transition-state theory on optB88-vdW//r2SCAN+rVV10 gives the reaction [C2H3O2]* + WF6 → F* + [C2H3O2]WF5 at a full inhibitor layer of acetic acid (bound by AcOH + OH* → C2H3O2* + H2O; 3.4 per nm²) on amorphous SiO2 surface with an OH density of 4.1 nm⁻² (1.45 nm² surface unit cell, gas-phase pressure of 10 Pa) (remark: not checked against measurements; one patch of a glass that a learned potential made; the slab has a lower form; with estimated vibrations) an Arrhenius activation energy for product desorption into the gas phase at 400 °C of 1.23 eV and a log10 of the desorption rate constant of the gaseous product in s⁻¹ at 400 °C of 10.8.